Simulation summary

When TaVI<sub>6</sub> [#162] is calculated with HSE06 hybrid DFT, the calculated minimum direct band gap is 0.89 eV and the calculated fundamental gap including spin–orbit effects is 0.83 eV.
We ran HSE06 hybrid DFT on Mg(ClO<sub>3</sub>)<sub>2</sub>·2H<sub>2</sub>O [#14] and found that its calculated minimum direct band gap is 7.40 eV.
When ordered CuTe<sub>0.5</sub>Se<sub>1.5</sub> [#9] is calculated with HSE06+D3, the calculated minimum direct band gap is 1.61 eV, the calculated fundamental gap including spin–orbit effects is 1.10 eV, the theoretical density is 6.27 g/cm³ and the energy above the convex hull of competing phases is 9 meV atom⁻¹.
When Li<sub>3</sub>BiBr<sub>6</sub> [#5] is calculated with HSE06 hybrid DFT, the calculated minimum direct band gap is 4.18 eV and the calculated fundamental gap including spin–orbit effects is 3.11 eV.